{"compound": "Ag1 Ca1 O9 P3", "space_group": "P-1", "method": "r²SCAN", "magnetic moment [μB per atom]": 0.00}
{"compound": "Al1 F5 Pb1", "space_group": "C2/c", "method": "HSE", "calculated band gap [eV]": 6.79}
{"compound": "Er2Rh3Ge", "space_group": "R-3m", "method": "r²SCAN", "remark": "4f moments left out", "magnetic moment [μB per atom]": 0.00}
{"compound": "Th2NiC2", "space_group": "I4/mmm", "system": "(110) surface, no spin", "method": "r²SCAN+rVV10", "work function [eV]": 3.03}